Calculations on Mg4HfN4 (space group No. 15) with r²SCAN yield a density of 4.96 g cm⁻³, a formation energy with respect to competing phases of 127 meV atom⁻¹ and a cohesive energy per atom of 4.73 eV per atom.

Calculations on Fe4Ge3 (space group P-3m1) with r²SCAN yield a density of 7.48 g cm⁻³ and a formation energy with respect to competing phases of 32 meV atom⁻¹.

Calculations on La2PtGe2 (space group No. 109) (non-spin-polarized) with r²SCAN yield a calculated E_gap of 0.00 eV.

With HSE06, we obtain for Sr2Mn2AsP2H (space group No. 63) a calculated direct band gap of 2.04 eV.